First-principles data

When the H_{i} defect in TiSi2O6 in C2/c is calculated with HSE, the E(+/0) - E_VBM is 3.86 eV and the E_CBM - E(+/0) is 1.35 eV.